Computed values

| Crystal | Symmetry | Case | Functional | Remark | Result |
|---|---|---|---|---|---|
| orthorhombic WCu2S2Se2 | Fmm2 | - | rSCAN | - | direction-averaged hole mass m_h (harmonic mean) 0.702 m₀ |
| orthorhombic SnHfZrSr3O9 | Amm2 | - | GGA-PBEsol | doubtful | direction-averaged hole mass m_h (harmonic mean) 1.165 m₀ |
| monoclinic Ga2InAlSc2N6 | C2 | - | LDA | doubtful | direction-averaged hole mass m_h (harmonic mean) 0.510 m₀ |
| TiSiO4 | Cmmm | - | LDA | - | direction-averaged hole mass m_h (harmonic mean) 1.778 m₀; Hill-averaged shear modulus G_H 152.6 GPa; VRH Young's modulus 386.4 GPa; ν (Hill average) 0.266; longitudinal sound speed in the polycrystalline material 10.48 km s⁻¹ |
| trigonal HfSSe | P3m1 | 2D form, 1-layer-thick film | r²SCAN | - | direction-averaged hole mass m_h (harmonic mean) 0.221 m₀ |
| monoclinic InAlSc2Y2N6 | P2/m | - | LDA | doubtful | direction-averaged hole mass m_h (harmonic mean) 0.459 m₀ |
| InGaAl4P6 | C222 | - | r²SCAN | - | direction-averaged hole mass m_h (harmonic mean) 0.319 m₀ |
| rhombohedral In3LuGa4O12 | R3 | - | GGA-PBEsol | - | direction-averaged hole mass m_h (harmonic mean) 2.886 m₀ |